Al4 Cu1 Si1 [I41/amd, #141] by LAK -> electronic density of states near the Fermi level (within about 0.4 eV) 0.278 states/eV per atom
Al1 Rh1 Ti1 [P63/mmc, #194] by r2SCAN+rVV10 -> heat of formation -0.8 eV per atom
Cd1 In2 Pt9 [P-3m1, #164] by r2SCAN meta-GGA -> ρ_calc 17.99 g/cm3, nearest-neighbor distance averaged over all atoms 2.821 Å, unit-cell parameter a 5.675 Å, lattice parameter c 6.941 Å, mean separation ⟨d⟩ between indium and its 12 closest neighbors 2.833 Å, mean separation ⟨d⟩ between cadmium and its 12 closest neighbors 2.842 Å
Cu2GeS2Te [Imm2], +2% uniaxial strain along [010] by PBEsol+D3(BJ) -> lowest zone-center optical phonon frequency (negative if imaginary) 55.52 cm⁻¹